Simulation summary

non-crystalline SiCN hydrogenated to 39 at.% H (cell formula Si₃₆N₂₂C₂₈H₅₄), reaction Si-CH3 + CH3OH → Si-OCH3 + CH4 of one molecule with one Si-CH3 bond, one typical bond, r = 1.86 Å, θ(Si–C–X) = 109°/112°/113°, nearest neighbors of attacked Si: 3 N and 1 C, of leaving C: 3 H and 1 Si; r²SCAN on r²SCAN+rVV10 geometries (remark: not checked against measurements; the glass is a bond-switching model); energy of the unreacted molecule adjacent to the bond vs. the isolated molecule and guest-free glass: -0.30 eV